{"formula": "LaAg3Al", "sg": "I4mm", "xc": "BEEF-vdW", "density of electronic states g(E) within roughly 0.4 eV on either side of the Fermi level [states/eV per atom]": 0.755}
{"formula": "HfSe", "sg": "I41md", "case": "(100) surface plane, 10.6 Å film", "xc": "hybrid DFT (HSE06)", "theoretical direct band gap [eV]": 0.353}
{"formula": "CuCdAlS3", "sg": "Cm", "case": "neutral aluminum vacancy, 36-atom cell", "xc": "optB88-vdW", "theoretical widest DOS gap near the Fermi level EF [eV]": 1.187, "theoretical energy gap between occupied and unoccupied states [eV]": 0.000}
{"formula": "Hf3Ni4Ge2Si2", "sg": "Immm", "xc": "DFT (r2SCAN)", "cell volume per atom [Å3/atom]": 14.2}
{"formula": "La9Ga4", "sg": "I4/m", "case": "(110) surface plane, 8.6 Å film", "xc": "optB88-vdW", "remark": "doubtful: it includes the strain energy of another functional's geometry", "surface energy γ [J/m^2]": 1.07}
{"formula": "TiMnO4", "sg": "Cccm", "case": "neutral Mn vacancy, 36-atom cell", "xc": "DFT (r2SCAN)", "theoretical widest DOS gap near the Fermi level EF [eV]": 0.927, "theoretical energy gap between occupied and unoccupied states [eV]": 0.040}
{"formula": "YAlCO", "sg": "R-3m", "case": "(11-20) surface plane, 8.6 Å film", "xc": "hybrid DFT (HSE06)", "theoretical direct band gap [eV]": 1.638}
{"formula": "PbSn4Se5", "sg": "C2/m", "case": "neutral hydrogen interstitial defect, 30-atom cell, from the pure elements", "xc": "TM", "remark": "doubtful: it includes the strain energy of another functional's geometry", "defect formation enthalpy ΔHf [eV]": 1.04}
{"formula": "BaTiO3", "sg": "Amm2", "case": "Na substituting for Ti, 1 in 8", "xc": "r²SCAN+rVV10", "substitutional energy [eV]": 11.04}
{"formula": "CaRuSn", "sg": "P4/nmm", "case": "(100) surface plane, 9.0 Å film", "xc": "DFT (LDA)", "remark": "doubtful: it includes the strain energy of another functional's geometry", "surface energy γ [J/m^2]": 1.37}
{"formula": "cubic CaSiO3 perovskite", "sg": "Pm-3m", "case": "Rh substituting for Ca, 1 in 8", "xc": "DFT (r2SCAN)", "net magnetic moment of the simulation cell (spin only) [μ_B]": 3, "largest single-site spin moment (m_max) [μ_B]": 2.299}
{"formula": "ZrPd6Ga", "sg": "P4/mmm", "case": "indium substitutional on palladium (next to 2 Ga, 8 Pd and 2 Zr), 1 in 24", "xc": "DFT (PBEsol)", "density of electronic states g(E) within roughly 0.4 eV on either side of the Fermi level [states/eV per atom]": 0.198}
{"formula": "wurtzite cadmium(II) telluride", "case": "cobalt substitutional on cadmium, 1 in 18", "xc": "DFT (PBEsol)", "substitutional energy [eV]": 1.74}
{"formula": "In4N3As", "sg": "P3m1", "case": "(11-20) surface plane, 5.5 Å film", "xc": "DFT (r2SCAN)", "average nearest-neighbor distance [Å]": 2.169, "slab thickness d between the centres of the outermost atoms [Å]": 4.953, "minimum interatomic distance [Å]": 2.063}
{"formula": "delafossite PdCoO2", "sg": "R-3m", "xc": "hybrid DFT (HSE06)", "density of electronic states g(E) within roughly 0.4 eV on either side of the Fermi level [states/eV per atom]": 0.088}
{"formula": "Pd2GeO6", "sg": "C2/m", "case": "sheet, 1 layer", "xc": "r²SCAN+D3(BJ)", "formation energy [eV per atom]": -0.80}
{"formula": "SrIrSi", "sg": "P213", "case": "(001) surface plane, 9.7 Å film", "xc": "r²SCAN+D3(BJ)", "work function φ [eV]": 2.08}
{"formula": "NaAg2InCl6", "sg": "R3", "case": "tin substitutional on indium, 1 in 4", "xc": "DFT (LDA)", "net magnetic moment of the simulation cell (spin only) [μ_B]": 0.954, "largest single-site spin moment (m_max) [μ_B]": 0.332}
{"formula": "Ag4SiSe4", "sg": "Cm", "xc": "HSE12s", "theoretical widest DOS gap near the Fermi level EF [eV]": 1.058, "theoretical energy gap between occupied and unoccupied states [eV]": 1.058}
{"formula": "La3CeCu2O8", "sg": "Amm2", "xc": "DFT (PBEsol)", "D_calc [g/cm^3]": 7.075, "average nearest-neighbor distance [Å]": 2.168, "unit-cell parameter a [Å]": 5.606, "length of lattice vector b [Å]": 5.608, "c-axis length [Å]": 12.12, "mean interatomic distance between lanthanum and its 4 nearest neighbouring atoms [Å]": 2.390}
{"formula": "Ti5Se4", "sg": "I4/m", "case": "gadolinium substitutional on titanium (12-fold site), 1 in 15", "xc": "DFT (r2SCAN)", "density of electronic states g(E) within roughly 0.4 eV on either side of the Fermi level [states/eV per atom]": 0.702, "spin polarisation near the Fermi level [%]": -8.46, "net magnetic moment of the simulation cell (spin only) [μ_B]": 9.902, "largest single-site spin moment (m_max) [μ_B]": 7.000}
{"formula": "Sr3STeSe", "sg": "P2/m", "xc": "SevenNet-0 (machine-learned potential)", "Voigt–Reuss–Hill shear modulus [GPa]": 20.32, "VRH Young's modulus [GPa]": 51.88, "highest Γ-point phonon frequency of the simulation cell [cm⁻¹]": 208.2, "Poisson's ratio (Voigt–Reuss–Hill average)": 0.277, "polycrystalline longitudinal sound velocity [km s⁻¹]": 3.919, "transverse elastic wave velocity in the polycrystal [km s⁻¹]": 2.178}
{"formula": "Ta4RhCo", "sg": "P4/mcc", "case": "(101) surface plane, 7.8 Å film", "xc": "DFT (PBEsol)", "surface energy γ [J/m^2]": 2.90}
{"formula": "Cd3Hg2Te5", "sg": "Imm2", "case": "(100) surface, 4.6 Å film", "xc": "hybrid DFT (HSE06)", "theoretical direct band gap [eV]": 2.380}